{"compound": "MoO(CH3)Cl2* → Mo(CH3)Cl2* + O* on Mo(110)", "method": "harmonic transition-state theory on optB88-vdW//rev-vdW-DF2", "remark": "the same calculation in rev-vdW-DF2 missed its lab check on barriers; an earlier saddle may be higher; further bonds break past the saddle", "log10 of the reverse rate coefficient in s⁻¹ per surface site at 300 °C, for unit coverages of the reacting species": 9.1}